According to rev-vdW-DF2, the elementary step AlHCl2* + * → AlHCl* + Cl* on Mo(110) (remark: this method puts whole depositions too far uphill) has a reaction energy (each species adsorbed separately) of -0.70 eV.
At the rev-vdW-DF2 level, the reaction Ru(PhEt)(chd)* + O* → Ru(chd)* + cyclo[C(CH2CH3)CH(O)CHCHCHCH]* on Ru(10-15) (PhEt: ethylbenzene, chd: 1,3-cyclohexadiene) (remark: this method puts whole depositions too far uphill; a bond is so stretched that an adsorbate may be little more than its pieces) shows a reaction energy (each species adsorbed separately) of 0.84 eV.
According to RPBE//r2SCAN+rVV10, the etch step *WCl5 + *Cl → WCl6(g) (the W is an adatom, and takes Cl from the terrace) on W(110) at a terrace loading of 5.3 Cl/nm² (surface unit cell of 1.13 nm²) (remark: not checked against measurements) has a reaction energy (to the separated products) of 2.65 eV, a reaction energy (to the adsorbed products, before desorption) of 2.04 eV, a desorption energy of the gaseous product of 0.61 eV, a reaction energy (to the adsorbed product in its lowest form found) of 1.19 eV and a desorption energy of the gaseous product (from its lowest adsorbed form found) of 1.45 eV.
According to rev-vdW-DF2, the reaction Al(CH3)ClI* → AlClI* + CH3* on Al-terminated γ-TiAl(110) (remark: this method puts whole depositions too far uphill) has a reaction energy (each species adsorbed separately) of 0.26 eV.
According to RPBE//rev-vdW-DF2, the reaction SiClI3* → SiClI2* + I* on Co/Si-terminated CoSi(100) (remark: not checked against measurements; an adsorbate has partly split) has a reaction energy (each species adsorbed separately) of -0.68 eV.
According to rev-vdW-DF2, the reaction OBO* → BO* + O* on Ir(111) (remark: not checked against measurements) has a reaction energy (each species adsorbed separately) of 0.59 eV.
According to RPBE//r2SCAN+rVV10, the reaction SbH3(g) → SbH2* + H* (dissociative adsorption) at facing atoms of two dimer rows (bare Si and bare Si) on clean silicon (001) surface with the 2×1 reconstruction (2.36 nm² surface cell) (remark: not checked against measurements; a state with two lone dangling bonds may have a lower, spin-polarized form) has a reaction energy (from the separated reactants to the product) of -1.60 eV.
At the r2SCAN+rVV10 level, the reaction MoCl5 → MoCl4* + Cl* at a full inhibitor layer of benzotriazole (bound by benzotriazole → C6H4N3* + ½ H2; 5.0 per nm²), less one molecule per cell, on clean TiN(100) (1.78 nm² surface unit cell) (remark: not checked against measurements) shows a reaction energy (from the separated reactants to the adsorbed products) of -1.74 eV.
According to rev-vdW-DF2, the elementary step CH2CHCH* + * → CH2CCH* + H* on Cu(111) (remark: not checked against measurements) has a reaction energy (each species adsorbed separately) of 0.39 eV.
According to RPBE//rev-vdW-DF2, the surface reaction SiH3N(CH3)2(ads) → SiH2N(CH3)2(ads) + H(ads) on C49-TiSi2(021) with Si termination (lattice parameters a < c < b) (remark: not checked against measurements; the surface itself rearranges) has a reaction energy (each species adsorbed separately) of -0.32 eV.
At the RPBE//rev-vdW-DF2 level, the surface reaction MoOCl2(a) → MoOCl(a) + Cl(a) on the Si termination of hexagonal MoSi2(10-11) (remark: this method puts whole depositions too far uphill) shows a reaction energy (each species adsorbed separately) of 0.12 eV.
According to rev-vdW-DF2//r2SCAN+rVV10, the reaction O-H* + SiMe2(nOct)(NMe2) → O-SiMe2(nOct)* + HNMe2 (SiMe2(nOct)(NMe2) = (dimethylamino)dimethyl(octyl)silane) on amorphous SiO2 with 4.1 OH per nm² (2.90 nm² cell) (remark: not checked against measurements; one patch of a glass that a learned potential made; the slab has a lower form) has a reaction energy (from the separated reactants to the separated products) of -1.00 eV and a reaction energy (from the separated reactants to the separated products, with the surface annealed) of -1.09 eV.